Simulation summary

## Ni3N (P6322)
anisotropic Eliashberg theory in r2SCAN results
superconducting temperature by anisotropic Eliashberg theory in r2SCAN, with any correction for spin-orbit coupling: 0.0 K

## monoclinic FeCa$_2$SbO$_6$ (P2$_1$/m)
HSE06 results
calculated least direct gap: 3.67 eV
calculated band gap with spin-orbit coupling: 3.66 eV

## orthorhombic BeCd$_3$S$_4$ (Pmn2$_1$)
r2SCAN+rVV10 with the gap of HSE06, with independent particles results
film's extinction coefficient k at 633 nm: 0.00
film's refractive index n at 633 nm: 2.39

## orthorhombic SnLa$_2$O$_5$ (Pnma), temperature: 300
Boltzmann equation in r2SCAN results
mean width of the phonons, as a share of their frequency, at 300 K by the Boltzmann equation in r2SCAN: 9.04 %

## cubic Rh$_3$Mn (Pm$\bar{3}$m), (111) face
r2SCAN results
surface energy: 2.01 J/m2

## triclinic AlAu$_4$Cu$_5$ (P$\bar{1}$)
r2SCAN results
bulk modulus: 154 GPa

## triclinic LiCoPO$_5$H (P$\bar{1}$)
r2SCAN+U results
net magnetic moment: 0.00 μB/atom

## Ba3La4O9 (R3)
HSE06 results
formation energy: -3.12 eV/atom

## L12 InZr$_3$, (111) face
r2SCAN+rVV10 results
work function: 4.20 eV

## BeP2N4 (Fd-3m)
a calculation of effective masses (r2SCAN on HSE06's structure, without spin-orbit coupling) results
holes' distance to the next band at their edge: 0.97 eV

## triclinic CuGd$_3$O$_6$ (P$\bar{1}$), temperature: 300
r2SCAN+U results
remark: without scattering by spins
lattice thermal conductivity in its best direction at 300 K by the Boltzmann equation in r2SCAN+U: 4.08 W/(m K)
mean lattice thermal conductivity with one isotope of each element at 300 K by the Boltzmann equation in r2SCAN+U: 3.72 W/(m K)
lattice thermal conductivity along a at 300 K by the Boltzmann equation in r2SCAN+U: 4.06 W/(m K)
lattice thermal conductivity along b at 300 K by the Boltzmann equation in r2SCAN+U: 3.94 W/(m K)
lattice thermal conductivity along c at 300 K by the Boltzmann equation in r2SCAN+U: 3.22 W/(m K)

## trigonal Bi$_4$GeTe$_7$ (P$\bar{3}$m1)
HSE06 results
calculated least direct gap: 0.95 eV
measured: band gap 0.21 eV (electrical resistivity)

## monoclinic K$_3$TbP$_2$O$_8$ (P2$_1$/m), (111) face
r2SCAN results
surface energy: 0.59 J/m2

## In2SbTe (P4/mmm), (110) surface
r2SCAN+rVV10 results
work function: 4.51 eV

## In2AsP (I-42d), (211) surface
r2SCAN+rVV10 results
surface energy: 0.89 J/m2

## tetragonal GaBe$_2$CuSe$_4$ (I$\bar{4}$2m)
BSE on r2SCAN results
linear dichroism of the Be K edge: 4.80 Mb
depth of the Be K edge's first peak under the conduction band by the Bethe-Salpeter equation: 0.2 eV

## tetragonal Mn$_4$Y$_3$LaSi$_4$ (P4mm)
r2SCAN+rVV10 results
spin polarisation of the current: 0.00 %
root-mean-square Fermi velocity: 1.33 10⁵ m/s
lowest plasma frequency of any direction: 0.88 eV
resistivity times mean free path: 81.7 10⁻¹⁶ Ω m²
resistivity times mean free path, along the best axis: 77.3 10⁻¹⁶ Ω m²
resistivity times mean free path, along the worst axis: 92.3 10⁻¹⁶ Ω m²

## monoclinic Pd$_5$Se$_4$ (P2$_1$/c)
G₀W₀@r2SCAN results
lifetime of electrons at 2 eV by G0W0: 3.4 fs
inelastic mean free path of electrons at 2 eV by G0W0: 0.9 nm
inelastic mean free path of electrons at 5 eV by G0W0: 0.8 nm
lifetime of holes at 2 eV by G0W0: 5.6 fs
inelastic mean free path of holes at 2 eV by G0W0: 0.6 nm

## TmPtGe2 (Immm), compare: mixture
LDA against the same mixture relaxed again results
energy in LDA above the mixture of its competing phases: 5 meV per atom

## trigonal SnFe$_5$ (P$\bar{3}$m1)
PBEsol results
formation energy: 0.07 eV/atom

## orthorhombic NiSr$_2$ (Pnma), wavelength: 633, thickness: 10
r2SCAN+rVV10, for the best-conducting or the mean polarisation results
energy of the lowest plasmon for the best-conducting or the mean polarisation: 5.82 eV

## Ag2HgGeTe4 (I-4), (110) surface
r2SCAN+rVV10 results
surface energy: 0.43 J/m2

## hexagonal Sc$_2$NaS$_3$ (P6$_3$/mmc)
r2SCAN results
bulk modulus: 67 GPa

## orthorhombic Ga$_2$CuRh (Cmme)
r2SCAN results
redness a* less yellowness b*: 1.2